DFT results

With HISS + one-dimensional multiphonon theory with HSE06 coupling, we obtain for Ru on Ti's site in rutile TiO2 in P42/mnm (net spin 1 μB at charge +3 and 2 μB at charge +2) (remark: the carrier changes its orbital on the way; depends on the cell's size; the host also self-traps holes; such values missed their lab check badly, and real capture can be far faster) a direct multiphonon capture cross-section at 300 K (hole capture at charge +2) of 1.8e-16 cm².

Calculations on Ti on Hf's site next to interstitial H in monoclinic HfO2 in P21/c (net spin 0 μB at charge -1 and 1 μB at charge -2, in a metastable form at charge -1) with r²SCAN + one-dimensional multiphonon theory with HSE06 coupling (remark: one charge is never the lowest (negative U); the pair isn't bound at some charges; from an extrapolated curve; depends on where the coupling is taken; such values missed their lab check badly, and real capture can be far faster) yield a direct multiphonon capture cross-section at 300 K (electron capture at charge -1) of 2e-17 cm².

With r²SCAN + one-dimensional multiphonon theory with HSE06 coupling, we obtain for Co on Al's site in rhombohedral LaAlO3 in R-3c (net spin 2 μB at charge 0 and 3 μB at charge -1, in a metastable form at charge 0) (remark: a lower electronic state was found; such values missed their lab check badly, and real capture can be far faster) a direct multiphonon capture cross-section at 300 K (electron capture at charge 0) of 2.3e-21 cm².

Calculations on a complex of carbon-site phosphorus and interstitial carbon in 4H-SiC (on the hexagonal site of C, net spin 0 μB at charge +1 and 1 μB at charge 0) with HISS + one-dimensional multiphonon theory with HSE06 coupling (remark: may be a broken-symmetry spin state; it has rearranged away from the named sites; the carrier moves to other atoms on the way, and a lower barrier may exist; one vibration describes it poorly; such values missed their lab check badly, and real capture can be far faster) yield a direct multiphonon capture cross-section at 300 K (hole capture at charge 0) of 8.3e-22 cm².

Calculations on interstitial oxygen in monoclinic ZrO₂ (net spin 1 μB at charge -1 and 0 μB at charge -2) with DD-r²SCAN + one-dimensional multiphonon theory with HSE06 coupling (remark: one charge is never the lowest (negative U); the host also self-traps holes; from an extrapolated curve; such values missed their lab check badly, and real capture can be far faster) yield a direct multiphonon capture cross-section at 300 K (hole capture at charge -2) of 1.1e-15 cm².

With r²SCAN + one-dimensional multiphonon theory with HSE06 coupling, we obtain for a complex of an oxygen interstitial defect and an oxygen interstitial defect in β-Si₃N₄ (net spin 1 μB at charge -1 and 0 μB at charge -2) (remark: from an extrapolated curve; other routes probably dominate; near or past the s-wave limit, so it only shows fast capture; such values missed their lab check badly, and real capture can be far faster) a direct multiphonon capture cross-section at 300 K (hole capture at charge -2) of 7.5e-14 cm².

Calculations on oxygen-site chlorine in cuprite Cu₂O (net spin 1 μB at charge 0 and 0 μB at charge -1, in a metastable form at charge 0) with HSE06 + one-dimensional multiphonon theory (remark: it has rearranged away from the named sites; one charge is never the lowest (negative U); one vibration describes it poorly; from an extrapolated curve; other routes probably dominate; such values missed their lab check badly, and real capture can be far faster) yield a direct multiphonon capture cross-section at 300 K (hole capture at charge -1) of 2e-17 cm², a direct multiphonon capture cross-section at 150 K (hole capture at charge -1) of 1.6e-17 cm², a direct multiphonon capture cross-section at 450 K (hole capture at charge -1) of 3.6e-17 cm², a direct multiphonon capture coefficient at 300 K (hole capture at charge -1) of 1.7e-10 cm³/s and an activation energy of the capture cross-section near 300 K (hole capture at charge -1) of 0.03 eV.

With HSE06 + one-dimensional multiphonon theory, we obtain for Zn on Ga's site in β-Ga2O3 in C2/m (on the Ga site with 4 O neighbours at a mean 1.84 Å, net spin 1 μB at charge 0 and 0 μB at charge -1, in a metastable form at charge -1) (remark: the carrier changes its orbital on the way; the host also self-traps holes; from an extrapolated curve; near or past the s-wave limit, so it only shows fast capture; such values missed their lab check badly, and real capture can be far faster) a direct multiphonon capture cross-section at 300 K (hole capture at charge -1) of 1.5e-13 cm², a direct multiphonon capture cross-section at 150 K (hole capture at charge -1) of 3.3e-13 cm², a direct multiphonon capture cross-section at 450 K (hole capture at charge -1) of 8.8e-14 cm², a direct multiphonon capture coefficient at 300 K (hole capture at charge -1) of 8.9e-07 cm³/s and an activation energy of the capture cross-section near 300 K (hole capture at charge -1) of -0.03 eV.

Calculations on a complex of substitutional boron and substitutional gallium in Si (net spin 0 μB at charge 0 and 1 μB at charge -1) with DD-r²SCAN + one-dimensional multiphonon theory with HSE06 coupling (remark: the spin is unsure; from an extrapolated curve; near or past the s-wave limit, so it only shows fast capture; such values missed their lab check badly, and real capture can be far faster) yield a direct multiphonon capture cross-section at 300 K (hole capture at charge -1) of 1.4e-12 cm².

With DD-r²SCAN + one-dimensional multiphonon theory with HSE06 coupling, we obtain for aluminum-site germanium in α-Al₂O₃ in R-3c (net spin 1 μB at charge 0 and 0 μB at charge -1) (remark: one charge is never the lowest (negative U); such values missed their lab check badly, and real capture can be far faster) a direct multiphonon capture cross-section at 300 K (electron capture at charge 0) of 7.4e-18 cm².

With DD-r²SCAN + one-dimensional multiphonon theory with HSE06 coupling, we obtain for Cu on Si's site in Si2N2O in Cmc21 (net spin 1 μB at charge -2 and 0 μB at charge -3) (remark: the repulsion is overstated; depends on where the coupling is taken; such values missed their lab check badly, and real capture can be far faster) a direct multiphonon capture cross-section at 300 K (electron capture at charge -2) of 1.3e-21 cm².

With r²SCAN + one-dimensional multiphonon theory with HSE06 coupling, we obtain for Zn on Ga's site next to a vacancy of Ga in InGaZnO4 in P2/m (with its cations ordered, net spin 1 μB at charge -1 and 0 μB at charge -2) (remark: one charge is never the lowest (negative U); the spin is unsure; the pair isn't bound at some charges; one vibration describes it poorly; such values missed their lab check badly, and real capture can be far faster) a direct multiphonon capture cross-section at 300 K (electron capture at charge -1) of 1.4e-19 cm².